Cu in Fm-3m, Rh_Cu + H_i defect complex, 108-site supercell, 1.67 Å apart, sharing 3 host neighbours, H beside 3 Cu | r2SCAN (remark: not checked against measurements) | binding energy Eb (positive values indicate an attractive interaction) 0.006 eV
hydroxylated β-Ga2O3(010) with 5.8 terminal and 5.8 bridging OH/nm², reaction O-GaMe2* + H2O2 → O-GaMe(OMe)* + H2O (oxidant's insertion; following O-H* + GaMe3 → O-GaMe2* + CH4; the grafted Ga is bonded to one O and one OH of the surface), 1.37 nm² cell | transition-state theory on rev-vdW-DF2//r2SCAN+rVV10 (remark: not checked against measurements) | log10 of the reaction rate per free site in s⁻¹ from the gas at 1 Torr and 100 °C 1.0 | log10 of the reaction rate per free site in s⁻¹ from the gas at 1 Torr and 200 °C 0.9 | log10 of the reaction rate per free site in s⁻¹ from the gas at 1 Torr and 300 °C 0.9 | log10 of the reaction rate per free site in s⁻¹ from the gas at 1 Torr and 400 °C 0.9 | common logarithm of the rate constant in s⁻¹ for the adsorbed reactant to cross the barrier at 100 °C 2.0 | common logarithm of the rate constant in s⁻¹ for the adsorbed reactant to cross the barrier at 200 °C 4.3
clean Ir(111) surface, band of the Ir-O stretch of O bonded to Ir and Mo (one mode per cell) at the reacting site after the step MoOCl4 → MoOCl3* + Cl*, 1.0 nm² cell | rev-vdW-DF2 (remark: not checked against measurements; the product may have lower forms) | integrated IR absorption intensity per cell, polarised along the surface normal 14 km/mol
the aqueous cleavage of the Si-Sn bond of SiF3-SnH3 (a cluster model of SiGeSn) by HF, 3 further explicit waters, etchant at 1 mol/L, associative path | ωB97M-V/SMD//B3LYP-D4 (remark: this method missed its lab check) | ΔEel(separated reactants → product complex) -146.8 kJ/mol